At the hybrid DFT (HSE06) level, an O vacancy (charge +1; the missing O was bonded to 4 In; nearest metals In at 2.2 Å, In at 2.3 Å, In at 2.5 Å, In at 2.5 Å and Ga at 3.5 Å) in underdense amorphous InGaZnO$_{4}$ of density 5.53 g/cm³ (remark: not checked against measurements; a learned potential made the glass) shows an energy relative to the average of the states with one more and one fewer electron (positive means this form is never stable) of 0.76 eV.